First-principles data

formula, system, theory, remark, result
a-InGaZnO4 model prepared by cooling at 3 K/ps, "Ga atom (bonded to 4 O; 3.75 Å from the defect) at an O vacancy (charge +2; the missing O was bonded to 3 In; nearest metals In at 2.2 Å, In at 2.3 Å, In at 2.4 Å, Zn at 2.8 Å and Ga at 3.4 Å)", DFT-r2SCAN, such values missed their lab check; a learned potential made the glass; includes a lasting rearrangement of the glass, C_Q(⁷¹Ga) 23.0 MHz; EFG asymmetry parameter η 0.10
amorphous In-Ga-Zn oxide (In:Ga:Zn = 1:4:1), "Ga atom (bonded to 5 O; 3.36 Å from the defect) at an O vacancy holding one H (charge +1; as H on metal; the missing O was bonded to 1 In and 2 Ga; nearest metals Ga at 1.7 Å, Ga at 1.9 Å, In at 2.2 Å, Ga at 3.4 Å and In at 3.4 Å)", DFT-r2SCAN, such values missed their lab check; a learned potential made the glass, C_Q(⁷¹Ga) -13.2 MHz; EFG asymmetry parameter η 0.39
amorphous In-Ga-Zn oxide (In:Ga:Zn = 3:2:1), "Ga atom (bonded to 4 O; 2.60 Å from the defect) at an O vacancy (charge +2; the missing O was bonded to 2 In and 1 Ga; nearest metals In at 2.0 Å, In at 2.4 Å, Ga at 2.6 Å, Ga at 3.0 Å and Ga at 3.4 Å)", DFT-r2SCAN, such values missed their lab check; a learned potential made the glass, C_Q(⁷¹Ga) 22.3 MHz; EFG asymmetry parameter η 0.56
amorphous 3:1:2 indium-gallium-zinc oxide, "Ga atom (bonded to 5 O; 2.43 Å from the defect) at an O vacancy holding one H (charge +1; as H on metal; the missing O was bonded to 2 In and 1 Ga; nearest metals In at 2.0 Å, In at 2.4 Å, Ga at 2.4 Å, Ga at 3.2 Å and Zn at 3.5 Å)", LAK on r²SCAN geometries, such values missed their lab check; a learned potential made the glass, C_Q(⁷¹Ga) 19.9 MHz
amorphous 2:1:1 indium-gallium-zinc oxide, "Ga atom (bonded to 5 O; 3.48 Å from the defect) at interstitial H (charge +1; as a hydroxyl; nearest metals In at 2.6 Å, Ga at 2.6 Å, In at 2.7 Å, Ga at 2.8 Å and In at 2.8 Å)", DFT-r2SCAN, such values missed their lab check; a learned potential made the glass, C_Q(⁷¹Ga) -7.8 MHz; EFG asymmetry parameter η 0.73
non-crystalline In-Ga oxide of metal composition In:Ga = 1:5, "Ga atom (bonded to 4 O; 2.48 Å from the defect) at interstitial H (charge +1; as a hydroxyl; nearest metals Ga at 2.4 Å, Ga at 2.5 Å, In at 2.5 Å, Ga at 2.8 Å and Ga at 2.9 Å)", LAK on r²SCAN geometries, such values missed their lab check; a learned potential made the glass, C_Q(⁷¹Ga) -13.2 MHz
non-crystalline Ga-Zn oxide of metal composition Ga:Zn = 1:2, "Ga atom (bonded to 4 O; 2.80 Å from the defect) at interstitial H (charge +1; as a hydroxyl; nearest metals Ga at 2.4 Å, Zn at 2.5 Å, Zn at 2.6 Å, Ga at 2.8 Å and Zn at 3.1 Å)", LAK on r²SCAN geometries, such values missed their lab check; a learned potential made the glass, C_Q(⁷¹Ga) -9.0 MHz
amorphous Ga-Zn oxide (Ga:Zn = 5:1), "Ga atom (bonded to 5 O at 1.88 to 2.01 Å) (the lower in coupling of 2 such), defect-free, quenched sample 1", LAK on r²SCAN geometries, such values missed their lab check; a learned potential made the glass, C_Q(⁷¹Ga) -16.5 MHz
amorphous In-Ga-Zn oxide (In:Ga:Zn = 2:2:1), "Ga atom (bonded to 5 O at 1.89 to 2.00 Å), defect-free, quenched sample 2", DFT-r2SCAN, such values missed their lab check; a learned potential made the glass, C_Q(⁷¹Ga) 8.4 MHz; EFG asymmetry parameter η 0.07
amorphous In-Ga-Zn oxide (In:Ga:Zn = 1:1:2), "Ga atom (bonded to 5 O at 1.85 to 2.01 Å), defect-free, quenched sample 1", HSE06 on r²SCAN geometries, such values missed their lab check; a learned potential made the glass, C_Q(⁷¹Ga) -12.4 MHz
Ga2O3 with an amorphous structure, "Ga atom (bonded to 4 O at 1.81 to 1.90 Å), quenched structure 2, no defects", DFT-r2SCAN, such values missed their lab check; a learned potential made the glass, C_Q(⁷¹Ga) 26.8 MHz; EFG asymmetry parameter η 0.20
amorphous In-Ga-Zn oxide (In:Ga:Zn = 2:3:1), "Ga atom (bonded to 4 O at 1.83 to 1.86 Å) (the lower in coupling of 2 such), defect-free, quenched sample 1", HSE06 on r²SCAN geometries, such values missed their lab check; a learned potential made the glass, C_Q(⁷¹Ga) -17.9 MHz